Calculated properties

Q: What does hybrid DFT (HSE06) give for Be6SiC4 (R3m)?
A: The calculated E_gap is 1.1 eV.

Task: estimate the DFT (r2SCAN) result for GaTaC (P-3m1).
Answer: ΔEf 0.2 eV atom⁻¹

Task: estimate the DFT (r2SCAN) result for NbCu2O4F (P2_1/c).
Answer: calculated E_gap 1.0 eV

Task: estimate the r2SCAN+U+rVV10 result for CsFe12Si16O48 (P2).
Answer: ΔEf -2.5 eV atom⁻¹